According to HSE06 on r2SCAN geometries, an O atom (bonded to 2 In and 1 Ga; 2.58 Å from the defect) at an O vacancy holding one H (charge +1; as H on metal; the missing O was bonded to 3 In and 1 Zn; nearest metals Zn at 1.9 Å, In at 2.0 Å, In at 2.4 Å, In at 2.4 Å and Ga at 3.5 Å) in amorphous InGaZnO4 (a-InGaZnO4) (remark: such values missed their lab check; a learned potential made the glass) has a ¹⁷O quadrupolar coupling constant C_Q of 6.63 MHz.